First-principles data

formula, space group, system, functional, remark, result
GaS, -, "sheet, +2.4% biaxial strain in its plane", PBE, -, average nearest-neighbor distance 2.399 Å; thickness d from the bottommost to the topmost atom 4.564 Å; d_min(Ga–first shell) 2.399 Å; longest Ga bond length in the first coordination shell 2.473 Å
Ge2SbAlS5, -, "free-standing 2D crystal, ε_biax = +0.8% in plane", PBEsol, -, average nearest-neighbor distance 2.581 Å; thickness d from the bottommost to the topmost atom 12.17 Å; d_min(S–first shell) 2.384 Å; longest S bond length in the first coordination shell 2.853 Å
In5AlAs6, "P-4m2, #115", keeping the In5AlP6 lattice, PBEsol, -, average nearest-neighbor distance 2.503 Å; mean distance d_avg of the 4 nearest atoms from the As site 2.516 Å
Na5NiSO2, "P4/mmm, #123", "(100)-plane biaxial strain: +2%, cell clamped out of plane", PBEsol, -, average nearest-neighbor distance 2.213 Å; d_min(S–first shell) 3.043 Å; longest S bond length in the first coordination shell 3.253 Å
NbReS4, -, sheet, PBEsol, -, average nearest-neighbor distance 2.389 Å; thickness d from the bottommost to the topmost atom 3.190 Å; lattice parameter a 3.165 Å; b-axis lattice constant 5.485 Å; mean distance d_avg of the 6 nearest atoms from the Re site 2.382 Å
La2SbO2, "I4/mmm, #139", keeping the La2BiO2 lattice, PBEsol, -, average nearest-neighbor distance 2.617 Å; mean distance d_avg of the 20 nearest atoms from the Sb site 3.890 Å
Te3MoO12, "P4/mmm, #123", -, r2SCAN, doubtful, average nearest-neighbor distance 1.880 Å
Nb2WMoSe8, Imm2, "-4.5% biaxial strain in the (010) plane, other dimensions held", PBE+D3(BJ), -, average nearest-neighbor distance 2.533 Å; d_min(Nb–first shell) 2.553 Å; longest Nb bond length in the first coordination shell 2.555 Å
SrCu2P2O6, "I4/mcm, #140", keeping the SrCu2B2O6 lattice, PBE, -, average nearest-neighbor distance 1.694 Å; mean distance d_avg of the 3 nearest atoms from the P site 1.539 Å
Ni4AgCuSn2, "P4/mmm, #123", "[100], [001] shear strain component = +0.75%", PBE, -, average nearest-neighbor distance 2.607 Å; d_min(Sn–first shell) 2.582 Å; longest Sn bond length in the first coordination shell 3.177 Å
TaSiC2, "P3m1, #156", "[11-20], [1-100] shear strain component = +0.75%", PBEsol, -, average nearest-neighbor distance 1.954 Å; d_min(Ta–first shell) 2.045 Å; longest Ta bond length in the first coordination shell 2.161 Å
Pd4Al3Sn, "R3, #146", keeping the Pd4Al3Ge lattice, r2SCAN, -, average nearest-neighbor distance 2.541 Å; mean distance d_avg of the 13 nearest atoms from the Sn site 2.826 Å
CuInSn2P4, "I-4, #82", "[100], [001] shear strain component = +2.4%", PBEsol, -, average nearest-neighbor distance 2.369 Å; d_min(Cu–first shell) 2.270 Å; longest Cu bond length in the first coordination shell 2.279 Å
KYHf2O6, "I-42m, #121", -, PBEsol, doubtful, average nearest-neighbor distance 2.166 Å; c-axis length 8.316 Å; mean distance d_avg of the 6 nearest atoms from the Hf site 2.078 Å
TiCl4, "P2/c, #13", keeping the HfCl4 lattice, r2SCAN+D3(BJ), -, average nearest-neighbor distance 2.265 Å; mean distance d_avg of the 6 nearest atoms from the Ti site 2.378 Å
Ge2BiSb3Te8, "R3m, #160", "(0001)-plane biaxial strain: +1.5%, cell clamped out of plane", rev-vdW-DF2, -, average nearest-neighbor distance 3.028 Å; d_min(Te–first shell) 2.881 Å; longest Te bond length in the first coordination shell 3.320 Å
Ga5Al3Se6S2, P3m1, "+2% biaxial strain in the (0001) plane, other dimensions held", PBE+D3(BJ), -, average nearest-neighbor distance 2.457 Å; d_min(Al–first shell) 2.468 Å; longest Al bond length in the first coordination shell 2.565 Å
Mg3ZnS4, Pm-3m, "-2.25% biaxial strain in the (001) plane, other dimensions held", PBEsol, -, average nearest-neighbor distance 2.512 Å; d_min(Mg–first shell) 2.512 Å; longest Mg bond length in the first coordination shell 2.570 Å
KTlF4, "I4/mcm, #140", -, PBE, doubtful, average nearest-neighbor distance 2.264 Å; mean distance d_avg of the 4 nearest atoms from the Tl site 2.177 Å
BiInSe2Te, -, "free-standing 2D crystal, ε_biax = -0.5% in plane", PBEsol, -, average nearest-neighbor distance 2.826 Å; thickness d from the bottommost to the topmost atom 6.991 Å; d_min(In–first shell) 2.689 Å; longest In bond length in the first coordination shell 2.689 Å
MnFe3N, P4/mmm, +6.75% shear strain between [001] and [110], PBEsol, -, average nearest-neighbor distance 2.001 Å; d_min(Mn–first shell) 1.832 Å; longest Mn bond length in the first coordination shell 1.832 Å
Na3SrYSe4, "P-43m, #215", keeping the Na3CaYSe4 lattice, PBE, -, average nearest-neighbor distance 2.809 Å; mean distance d_avg of the 4 nearest atoms from the Sr site 2.936 Å
GaAl3O6, "Cm, #8", "+2% strain along the [100] axis, no transverse cell relaxation", PBE, -, average nearest-neighbor distance 1.819 Å; d_min(O–first shell) 1.779 Å; longest O bond length in the first coordination shell 2.091 Å
Hf2ZrSiO8, "C222, #21", keeping the Hf2ZrTiO8 lattice, r2SCAN, -, average nearest-neighbor distance 1.955 Å; mean distance d_avg of the 6 nearest atoms from the Si site 1.876 Å